Computed values

At the r²SCAN level, tetragonal CaY2Sc (space group P4/mmm, no. 123) shows an elastic constant C11 of 65.0 GPa, an elastic constant C12 of 6.1 GPa, an elastic constant C13 of 30.5 GPa, an elastic constant C33 of 44.6 GPa, an elastic constant C44 of 29.1 GPa and an elastic constant C66 of 22.2 GPa. At the r2SCAN + spin-orbit coupling level, CsSb2S4 (space group P-1) shows a valence-band spin splitting of 0.00 meV, a spin-splitting parameter α of the valence band of 0.00 eV Å, a conduction band spin-splitting energy of 0.00 meV and a linear spin-splitting coefficient of the conduction band of 0.00 eV Å. According to r²SCAN, rhombohedral CaPt5As (space group R-3, no. 148) has an average Ca Bader charge of 1.45 e, an average Pt Bader charge of -0.38 e and an average As Bader charge of 0.46 e. At the r2SCAN+rVV10 level, monoclinic La6Se5 (space group C2/m, no. 12) shows an elastic constant C46 of 18.5 GPa. According to r²SCAN, orthorhombic ErZn2 (space group Imma, no. 74) (remark: metallic, and in good metals electrons carry most of the heat) has a Wiedemann–Franz estimate of κe at T = 300 K of 26 W/(m K), a ratio of bulk modulus to shear modulus of 1.58, a compressional wave velocity of 4.06 km/s, a shear-wave speed cs of 2.38 km/s, a mean sound velocity vm of 2.64 km/s, a Debye temperature (ΘD) of 294 K and a minimal lattice thermal conductivity (k_min) of 0.69 W/(m K). At the r²SCAN level, YAg5S4 (space group Immm) shows a density of states effective mass for electrons of 0.19 m0, an electron effective density of states (Nc) at 300 K of 2e+18 per cm³, a CB1–CB2 separation of 1.45 eV, a hole eff. mass of 0.83 m0, a mdh* of 1.1 m0 and an effective density of states in the valence band at 300 K of 3.1e+19 per cm³. According to r²SCAN, orthorhombic La8Nb7O22 (space group Ccc2, no. 37) has a cell volume per atom of 13.4 Å^3/atom. According to r²SCAN, cubic CrCoIrAl (space group F-43m, no. 216) has a Cr atomic magnetic moment μ(Cr) of 1.90 Bohr magnetons, a Co atomic magnetic moment μ(Co) of 1.30 Bohr magnetons and an Al atomic magnetic moment μ(Al) of -0.07 Bohr magnetons. According to r²SCAN, monoclinic K3Ba2AmO6 (space group C2/m, no. 12) has an electron effective mass at 11° from [101] of 4.4 m0, an electron effective mass at 11° from [10−1] of 5.8 m0 and a conduction-band effective mass along b of 9.1 m0. According to r²SCAN, LaRhC2 (space group Amm2) has a real part of the dielectric function at 633 nm of 13 and an imaginary relative permittivity (2nk) at 633 nm of 15. At the r²SCAN level, monoclinic Sr2LaRhO6 (space group P2_1/c, no. 14) shows a Vzz(Sr) of -4.60 ×10²¹ V/m², a ηQ(Sr) of 0.25, an absolute value of the nuclear quadrupole coupling constant of strontium of 33.9 MHz, a highest ν_NQR(Sr) of 5.62 MHz, a Vzz(La) of 3.01 ×10²¹ V/m² and a ηQ(La) of 0.51. According to r²SCAN, tetragonal Ti5Mn4Au (space group P4/mmm, no. 123) has a minimum Ti–Mn interatomic distance of 2.53 Å and a minimum Ti–Au interatomic distance of 2.84 Å. At the r2SCAN+U level, orthorhombic Pb5MnSb2O11 (space group Cmcm, no. 63) shows a Vzz(Mn) of -4.46 ×10²¹ V/m², a ηQ(Mn) of 0.62, an absolute value of the nuclear quadrupole coupling constant of manganese of 35.6 MHz, a highest ν_NQR(Mn) of 10.0 MHz, a Vzz(Sb) of -2.87 ×10²¹ V/m² and a ηQ(Sb) of 0.50. According to r²SCAN, Ca7MgZn2 (space group I4/mmm) has a Ca 3d partial density of states at the Fermi level per eV per Ca atom of 0.62 and a Zn 3d partial density of states at the Fermi level per eV per Zn atom of 0.003. According to r2SCAN+rVV10, tetragonal RbPrTe4 (space group P4/nbm, no. 125) has a number of 4p electrons per rubidium atom in filled states of 6.0, an occupied Rb 4p band centre relative to the VBM of -11.77 eV, a number of 5d electrons per praseodymium atom in filled states of 2.0, a number of 5s electrons per tellurium atom in filled states of 1.8, an occupied Te 5s band centre relative to the VBM of -11.27 eV and a number of 5p electrons per tellurium atom in filled states of 4.4. According to r²SCAN, Mn6GaAl (space group P4/mmm) has a normalized volume derivative of the magnetic moment, (V/M)(dM/dV) of 0.79 and a bulk modulus of 82.2 GPa. According to r²SCAN, orthorhombic Hf2ZrCo3 (space group Cmmm, no. 65) has a magnitude of the Hf spin magnetic moment with spin-orbit coupling of 0.19 Bohr magnetons, a magnitude of the Zr spin magnetic moment with spin-orbit coupling of 0.21 Bohr magnetons, a magnitude of the Co spin magnetic moment with spin-orbit coupling of 1.47 Bohr magnetons and a total spin magnetic moment with spin-orbit coupling of 2.93 μB per formula unit. According to r²SCAN, tetragonal Ir2PtB2 (space group I4/mmm, no. 139) has a ratio of absorption cross-section to particle volume for a small sphere suspended in water at wavelengths of 400 to 700 nm of 17 μm²/μm³ and a ratio of absorption cross-section to particle volume for a small sphere suspended in water at wavelengths of 700 to 1350 nm of 2.4 μm²/μm³. According to r²SCAN, tetragonal Co2Pt3Cu (space group P4/mmm, no. 123) has a Vzz(Co) of -5.65 ×10²¹ V/m², a ηQ(Co) of 0.00, an absolute value of the nuclear quadrupole coupling constant of cobalt of 57.4 MHz, a highest ν_NQR(Co) of 12.3 MHz and a Vzz(Cu) of 0.04 ×10²¹ V/m². According to HSE06, rhombohedral KLi2CeCl6 (space group R3, no. 146) has a calculated Eg (direct) of 4.85 eV. At the r²SCAN level, tetragonal PuB4 (space group P4/mbm, no. 127) shows an imaginary part of the interband dielectric function at 0.5 eV of 29, an imaginary part of the interband dielectric function at 0.75 eV of 28, an imaginary part of the interband dielectric function at 1 eV of 26, an imaginary part of the interband dielectric function at 1.25 eV of 24, an imaginary part of the interband dielectric function at 1.5 eV of 27 and an imaginary part of the interband dielectric function at 2 eV of 19. According to r²SCAN, PuO2(SO4) (space group P21/c) has an electron effective mass m* of 16.00 m0. According to r²SCAN, rhombohedral Fe3Co2Ga3 (space group R3m, no. 160) has a plasma energy ħω_p of 5.42 eV, a root-mean-square Fermi velocity of 5.36 ×10⁵ m/s, a ρ0 × λ of 11.6 ×10⁻¹⁶ Ω m², a minimum plasma energy ħω_p of 4.29 eV, a max. plasma freq. of 5.91 eV and a resistivity × MFP along the best axis of 9.68 ×10⁻¹⁶ Ω m². At the r²SCAN level, orthorhombic PdGe2 (space group Pnnm, no. 58) shows a modulus of rigidity (G) of 47.4 GPa, a tensile modulus of 125 GPa, a Poisson's ratio ν of 0.32, a calculated density of 7.92 g/cm³, a bulk modulus of 109 GPa and an elastic anisotropy (universal index) of 0.76. At the HSE06 level, trigonal PbBiMnO6 (space group P-31c, no. 163) shows a calculated bandgap of 0.20 eV. According to r2SCAN+rVV10, the 119Sn Mössbauer spectrum of BaPd2SnBi (space group P21/m) has a chemical isomer shift of tin relative to SnO2 or CaSnO3 of 1.87 mm/s, a tin quadrupole splitting Δ of 0.74 mm/s, a Vzz(Sn) of -8.74 ×10²¹ V/m² and a ηQ(Sn) of 0.34. At the r2SCAN+rVV10 level, orthorhombic Ag2SbSiTe4 (space group Fmm2, no. 42) shows a minimum Si–Te interatomic distance of 2.53 Å, a minimum Ag–Te interatomic distance of 2.78 Å and a minimum Sb–Te interatomic distance of 2.97 Å. According to r²SCAN, orthorhombic YNiZn2 (space group Cmcm, no. 63) has an average Y Bader charge of 1.60 e, an average Ni Bader charge of -0.87 e and an average Zn Bader charge of -0.37 e. At the r²SCAN level, tetragonal LaPdAlN (space group P4/nmm, no. 129) shows a mean atoms-in-molecules (AIM) basin volume for La of 21.1 Å³, a mean atoms-in-molecules (AIM) basin volume for Pd of 24.6 Å³, a mean atoms-in-molecules (AIM) basin volume for Al of 6.6 Å³ and a mean atoms-in-molecules (AIM) basin volume for N of 17.6 Å³. According to r2SCAN+rVV10, monoclinic Pb2SnCl8 (space group C2/m, no. 12) has a mean atoms-in-molecules (AIM) basin volume for Pb of 23.3 Å³, a mean atoms-in-molecules (AIM) basin volume for Sn of 12.6 Å³ and a mean atoms-in-molecules (AIM) basin volume for Cl of 30.5 Å³. At the r²SCAN level, tetragonal Ni7ZnSb2As2 (space group I4/mmm, no. 139) shows a Vzz(Zn) of -0.19 ×10²¹ V/m², a ηQ(Zn) of 0.00, an absolute value of the nuclear quadrupole coupling constant of zinc of 0.562 MHz, a highest ν_NQR(Zn) of 0.169 MHz, a Vzz(Sb) of 3.99 ×10²¹ V/m² and a ηQ(Sb) of 0.00. According to r2SCAN+U, MgMn2V2O8 (space group Amm2) has an elastic constant C11 of 166 GPa, an elastic constant C12 of 58.2 GPa, an elastic constant C13 of 81.2 GPa, an elastic constant C22 of 184 GPa, an elastic constant C23 of 61.1 GPa and an elastic constant C33 of 167 GPa.